Simulation summary

## scheelite-type RbIO4, F incorporated on the O sublattice
r²SCAN with HSE06 band edges results
unpaired electrons (charge +1): 0.00
unpaired electrons (charge 0): 1
unpaired electrons (charge -1): 0.00

## Cd2SnSiP4 (I-4), Si vacancy
r²SCAN with HSE06 band edges results
transition level above valence band (+2/+1): 0.16 eV
transition level below conduction band (+2/+1): 1.79 eV
transition level above valence band (+1/0): 0.47 eV
transition level below conduction band (+1/0): 1.49 eV
transition level above valence band (0/-1): 1.73 eV
transition level below conduction band (0/-1): 0.23 eV

## (011) Hf2AlSi2 surface (Immm), terminated by HfSi over HfSi
DFT (r2SCAN) results
work function: 3.96 eV

## RhTe6I3 (R-3c), vacant Rh site, in equilibrium with the host's decomposition products
r²SCAN+rVV10 with HSE06 band edges results
remark: further charges may be stable
formation energy with Fermi level at valence band top (charge +3): 1.06 eV
formation energy with Fermi level at valence band top (charge +2): 1.33 eV
formation energy with Fermi level at valence band top (charge +1): 0.68 eV
formation energy with Fermi level at valence band top (charge -1): 2.29 eV

## (100) Y2Cr2C3 surface (C2/m), terminated by half a layer of C over Y
DFT (r2SCAN) results
work function: 3.85 eV

## zinc-blende GaP, complex of a H interstitial and Te incorporated on the P sublattice
DFT (r2SCAN) results
remark: Te_P–H_i(+2) is lower with its parts further apart
binding energy (positive if they attract) (Te_P(+1) + H_i(+1) → Te_P–H_i(+2)): -0.46 eV

## (001) distorted perovskite CaHfS3 surface, terminated by 2 S over S, from the bulk band edges
DFT (r2SCAN) results
electron affinity: 4.30 eV

## Pt2SbTe3 (P-3m1)
r²SCAN+rVV10 results
layer strain when freed: -0.7 %
layer spacing in the crystal: 5.18 Å
shortest contact between layers: 3.34 Å

## (013) Ba3Al2Ge2 surface (Immm), terminated by Ba over Al
DFT (r2SCAN) results
tensile surface stress averaged over directions: 0.6 N/m

## cubic Y2O3 (Ia-3), Hf on Y's site next to interstitial O
PBE0 results
binding energy (positive if they attract) (Hf_Y(+1) + O_i(+1) → Hf_Y–O_i(+2)): -0.24 eV
binding energy (positive if they attract) (Hf_Y(+1) + O_i(0) → Hf_Y–O_i(+1)): 0.14 eV
binding energy (positive if they attract) (Hf_Y(+1) + O_i(-2) → Hf_Y–O_i(-1)): 0.56 eV
binding energy (positive if they attract) (Hf_Y(0) + O_i(-2) → Hf_Y–O_i(-2)): 0.16 eV

## CuCdAlTe3 (Cm), Mg incorporated on the Al sublattice, at the allowed chemical potentials that minimize its formation energy
r²SCAN+rVV10 with HSE06 band edges results
remark: further charges may be stable
formation energy with Fermi level in mid gap: -0.12 eV

## BaZnOS (Cmcm), neutral vacant S site, S-rich limit
DFT (r2SCAN) results
defect formation energy: 3.92 eV